First-principles data

Crystal  Space group  Case  Functional  Remark  Result
NH adsorbed on Mo(110) precovered with 12.5 NH per nm²  -  1.12 nm² cell  rev-vdW-DF2  the layer rearranges into a higher form than its reference, and a lower one may exist  q$_{Bader}$(ads) -0.91 e; change in surface work function after adsorption -0.05 eV; largest harmonic frequency of the adsorbed species 3247 cm-1
hexafluoroacetylacetone (enol) adsorbed on Si0.5Ge0.5(100)-(2×1), with one H on each dimer atom  -  undissociated, 0.82 molecules/nm²  ωB97M-V//r2SCAN+rVV10  not checked against measurements; one random arrangement of the alloy; at best metastable, as a reacted form is lower in r2SCAN+rVV10  adsorption energy, defined as E(adsorbate/surface) − E(surface) − E(free adsorbate) -0.45 eV
W (110), bare  -  reaction [C5H14NSi]* + Mo(NMe2)4 → NMe2* + [C5H14NSi]Mo(NMe2)3* (Mo(NMe2)4 = tetrakis(dimethylamido)molybdenum) at a full inhibitor layer of (dimethylamino)trimethylsilane (bound by SiMe3(NMe2) → SiC5H14N* + ½ H2; 2.0 per nm²), 1.48 nm² surface unit cell, gas-phase pressure of 10 Pa  transition-state theory on optB88-vdW//r2SCAN+rVV10  not checked against measurements; with estimated vibrations  log10(net TOF / s⁻¹) at 150 °C, without competing reactions -29.4; log10(net TOF / s⁻¹) at 250 °C, without competing reactions -25.0; log10(net TOF / s⁻¹) at 350 °C, without competing reactions -21.9
isolated neutral O–Ga diatomic system  -  lowest electronic state found, relative to the separated-atom limit  scalar-relativistic MP2  not checked against measurements  E$_{int}$ at R = 1 Å 30.67 eV; E$_{int}$ at R = 1.1 Å 15.19 eV; E$_{int}$ at R = 1.2 Å 5.908 eV; E$_{int}$ at R = 1.3 Å 0.523 eV; E$_{int}$ at R = 1.4 Å -2.462 eV; E$_{int}$ at R = 1.5 Å -3.768 eV
Ru (0001), bare  -  reaction [C4H10O3P]H* + MoO2Cl2 → [C4H10O3P]MoOCl2(OH)* at a full inhibitor layer of butylphosphonic acid (bound by BuPO3H2 → PC4H10O3* + ½ H2; 5.7 per nm²), 1.57 nm² surface unit cell, gas-phase pressure of 10 Pa  transition-state theory on rev-vdW-DF2//r2SCAN+rVV10  not checked against measurements; an inhibitor lifts off the surface, over an unknown barrier; an unconfirmed saddle; its electronic state is in doubt; the adsorbed precursor is ionized, so this holds only at about one per cell; the reference layer relaxed to a lower form; with estimated vibrations  log k (base 10, k in s⁻¹) for the surface reaction from the adsorbed state at 400 °C 2.6
MgSiO$_3$ in non-crystalline form  -  reaction Si-O + HF → Si-F + H-O of one molecule with one Si-O bond, at one 1.7 Å bond picked as typical, with the attacked Si bonded to 4 O, and the leaving O to 2 Si and 1 Mg at angles of 110° and 111° to the bond, before the molecule comes  r2SCAN+rVV10  a learned potential made the glass  Bader atomic charge Q of the attacked silicon centre 3.22 e; Bader charge on the leaving O atom -1.67 e
InP  F-43m  C on In's site at the intrinsic stacking fault on (111), charge +1  r2SCAN (VASP)  not checked against measurements; uncertain by about 0.005 eV from the potential step across the fault  dopant segregation energy at the site closest to the fault plane, taken from the side of the polar fault with the lower dopant energy, negative values meaning segregation is favored 0.032 eV; dopant segregation energy at the most favorable site near the fault, taken from the side of the polar fault with the lower dopant energy, negative values meaning segregation is favored -0.027 eV
O at the Σ11 (113)[1-10] symmetric tilt grain boundary in fcc Ir  -  substituting for Ir, 8.16 solute atoms per nm²  LAK + Landauer transport  the same calculation in r2SCAN missed its lab check on pure metals' clean boundaries; the solute changed the boundary's structure  ΔRA relative to the clean boundary 0.604 fΩ m²; AR 0.904 fΩ m²; average probability of electron reflection 64.4 %; area-normalised Landauer conductance, G/A 0.7121 ×10¹⁵ S/m²